Computed values

RPBE at r2SCAN's lattice predicts that S on O's site in α-Al2O3 (R-3c) (charge 0, C2 symmetry, atom: the defect's S, with 4 Al as neighbours) has an Einstein wavenumber ν̃_E in the stiffest direction with the remaining atoms held fixed of 587 cm^-1.

HSE06 at r2SCAN's lattice gives F on C's site next to vanadium (V, which isn't a vacancy) on Si's site in 4H-SiC (P63mc) (4H polytype, charge +3, Cs symmetry, atom: the defect's F, with 3 Si as neighbours) an Einstein wavenumber ν̃_E in the stiffest direction with the remaining atoms held fixed of 319 cm^-1.

r2SCAN predicts that a pair made of a nitrogen-for-oxygen substitution and a magnesium-for-hafnium substitution (NO–MgHf) in ordered Hf$_{0.5}$Zr$_{0.5}$O$_2$ (Pc) (polar orthorhombic phase, Hf and Zr in alternate (001) planes, charge -1, at a 3-fold site of O, C1 symmetry, atom: the defect's N, with 1 O, 1 Hf, 2 Zr and 1 Mg as neighbours) has an Einstein wavenumber ν̃_E in the stiffest direction with the remaining atoms held fixed of 680 cm^-1, a ν̃_E (intermediate-stiffness axis, all other atoms fixed) of 586 cm^-1 and a ν̃_E (softest axis, all other atoms fixed) of 358 cm^-1.